First-principles data

## Zn2SnO4 (zinc tin oxide) [Cmmm], (110) facet, d_slab = 4.8 Å
SCAN+rVV10 results
remark: doubtful: it includes the strain energy of another functional's geometry
surface energy per unit area: 0.7 J m-2

## Mo2Zn9Al3 intermetallic [P-3m1], neutral molybdenum vacancy, supercell size: 42 atoms
r2SCAN results
mean outward relaxation of the nearest neighbours around the defect: -0.055 Å
maximum host-atom displacement Δr_max: 0.088 Å

## SrPtZn intermetallic [Pnma], (010) facet, d_slab = 4.4 Å
AM05 results
vacuum work function: 1.7 eV

## CeSbTe [P4/nmm], (101) surface, 7.8 Å film
PBEsol results
mean distance to the closest neighbouring atom: 3.038 Å
geometric slab thickness excluding atomic radii: 6.933 Å
minimum atomic pair distance r_min: 2.909 Å

## ZnPSeS2 [C2/m], 2D sheet, 2L
r2SCAN+D4 results
EA: 3.8 eV

## In2BiTe (indium bismuth telluride) [Cmcm], (001) facet, d_slab = 15.3 Å
WC results
remark: doubtful: it includes the strain energy of another functional's geometry
surface energy per unit area: 0.3 J m-2

## Sc3RhNi2Sn3 intermetallic [P-62m]
PBEsol results
incompressibility: 120 GPa

## LaCu2F6 (lanthanum copper fluoride) [C2/m]
SevenNet-l3i5 (machine-learned potential) results
G_VRH: 13.56 GPa
Hill-averaged Young's modulus: 37.12 GPa
Voigt-Reuss-Hill Poisson ratio ν_VRH: 0.368
longitudinal sound velocity vl (polycrystalline): 3.762 km s⁻¹
transverse sound velocity vt of the polycrystalline aggregate: 1.716 km s⁻¹
elastic Debye temperature θD: 232.4 K

## Ru2Rh intermetallic [P-3m1], (10-10) facet, d_slab = 9.3 Å
r2SCAN results
D(E) averaged from about 0.2 eV below to about 0.2 eV above EF: 1.349 states/eV per atom

## Pb4SnS3Se2 [Imm2], neutral Pb-on-Se antisite (next to 6 Pb), 30-atom cell, from the pure elements
HSE06 results
remark: doubtful: it includes the strain energy of another functional's geometry
formation energy E_f: 3.4 eV

## PtNi2Si4 (platinum nickel silicide) [R-3m], (11-20) facet, d_slab = 5.5 Å
r2SCAN results
surface energy per unit area: 1.7 J m-2

## Ba2MgGa7 intermetallic [P-4m2], lanthanum substituting for barium, x_La = 10%
PBEsol results
D(E) averaged from about 0.4 eV below to about 0.4 eV above EF: 0.299 states/eV per atom

## ZrMoN2 (zirconium molybdenum nitride) [P-6m2]
r2SCAN results
D(E) averaged from about 0.4 eV below to about 0.4 eV above EF: 0.387 states/eV per atom

## FePd6Al intermetallic [P4/mmm], neutral aluminum antisite on the iron site, 32-atom supercell, referenced to the pure elements
PBEsol results
formation energy E_f: -2.2 eV

## ordered SrMg0.5Zn0.5 [Fm-3m]
SevenNet-0 (machine-learned potential) results
G_VRH: 9.65 GPa
Hill-averaged Young's modulus: 25.02 GPa
elastic constant C11: 31.64 GPa
elastic constant C12: 14.86 GPa
elastic constant C44: 10.60 GPa
Voigt-Reuss-Hill Poisson ratio ν_VRH: 0.296

## MgPt2In intermetallic [P4/mmm], zinc substituting for indium, 1/8 substitution
SG4 results
D(E) averaged from about 0.4 eV below to about 0.4 eV above EF: 0.255 states/eV per atom

## KRhTe2 (potassium rhodium telluride) [R3m], (11-20) facet, d_slab = 8.2 Å
PBEsol results
surface energy per unit area: 0.6 J m-2

## ordered WSe1.5Te0.5, sulfur substituting for selenium (site 1 of 3) in a sheet, x_S = 8.33%
HSE06 results
remark: doubtful
ionisation energy: 5.5 eV

## Ag2BaBSe4(100) slab [I-42m], d_slab = 17.0 Å
HISS results
remark: doubtful: it includes the strain energy of another functional's geometry
surface energy per unit area: 0.4 J m-2

## Ta2O5 (tantalum oxide) [Cmmm], tellurium substituting for tantalum, x_Te = 12.5%
PBEsol results
remark: doubtful
net μ_spin per cell: 0.333 μB
maximum local spin moment: 0.052 μB

## TiRuO3 (titanium ruthenium oxide) [P2_1/m]
PBEsol results
G_VRH: 59.33 GPa
Hill-averaged Young's modulus: 153.2 GPa
Voigt-Reuss-Hill Poisson ratio ν_VRH: 0.291
longitudinal sound velocity vl (polycrystalline): 5.958 km s⁻¹
transverse sound velocity vt of the polycrystalline aggregate: 3.232 km s⁻¹

## Ta4Rh5In intermetallic [P4/mmm]
PBEsol results
incompressibility: 237 GPa

## CoLiC4O4 [P-43m]
HSE06 results
computed max. energy gap near EF: 5.373 eV
computed gap between the highest occupied and lowest unoccupied levels: 5.373 eV

## AuAsTe [C2/m], (001) surface, 19.7 Å film
mTASK results
computed band gap: 0.0 eV

## Li2CuPS4 [Aem2]
PBEsol results
heat of formation: -0.7 eV/atom

## CuTi2Sb3 [P-4m2], As substituting for Sb (5-fold site), 1 in 12
r2SCAN+SOC results
remark: doubtful: it includes the strain energy of another functional's geometry
substitution energy E_sub: -0.4 eV

## W2Ir5Pt intermetallic [Amm2], silver substituting for iridium (site 2 of 3), 1/20 substitution
AM05 results
remark: doubtful: it includes the strain energy of another functional's geometry
substitution energy E_sub: 1.9 eV

## MgHgSe2 [P21/m], neutral Hg interstitial, 32-atom cell, from the pure elements
PET-OMAD-S (machine-learned potential) results
formation energy E_f: 1.6 eV

## MoCo3Ni4 [I4/mmm], (100) surface, 5.2 Å film
HISS results
net magnetization: 1.3 μB/atom

## LiCuAl2Se4 [I-4], neutral Al-on-Cu antisite, 64-atom cell
r2SCAN results
mean outward relaxation of the nearest neighbours around the defect: 0.362 Å
maximum host-atom displacement Δr_max: 0.363 Å

## Ge2As2Te5 [P-3m1], antimony substituting for germanium, x_Sb = 25%
HSE06 results
computed max. energy gap near EF: 0.281 eV
computed gap between the highest occupied and lowest unoccupied levels: 0.000 eV

## MnFe3Ni intermetallic [R3m], (11-20) facet, d_slab = 8.5 Å
PBEsol results
remark: doubtful
vacuum work function: 4.2 eV